Simulation summary

Task: estimate the PBEsol result for Ru2CuNiAl4 in P4mm.
Answer: calculated band gap 0.0 eV

Q: What does PBEsol0 give for thortveitite-type Mg<sub>2</sub>As<sub>2</sub>O<sub>7</sub> (+2% uniaxial strain along [010])?
A: The calculated band gap is 6.0 eV.

Task: estimate the GW (G0W0@HSE06) result for MgZnS<sub>2</sub> in P-4m2, no. 115 (+1.5% biaxial strain in the (001) plane).
Answer: calculated band gap 4.5 eV

Q: What does HSE06 give for Na<sub>2</sub>IrF<sub>6</sub> in P-31m, no. 162?
A: The calculated band gap is 2.1 eV.

Task: estimate the PBEsol+DMFT result for CsRbCdFeH6 in P3m1 (on the lattice of CsRbMgFeH6).
Answer: calculated band gap 1.5 eV

Task: estimate the HISS result for HfSnSe2Te2 in Cm.
Answer: calculated band gap 0.0 eV

Q: What does r2SCAN give for Ti<sub>2</sub>TaSn in P4<sub>2</sub>/mmc, no. 131 (+1% biaxial strain in the (001) plane)?
A: The calculated band gap is 0.0 eV.

Task: estimate the LDA result for CuSnSb<sub>2</sub> in I-42d, no. 122 (+0.75% biaxial strain in the (001) plane).
Answer: calculated band gap 0.0 eV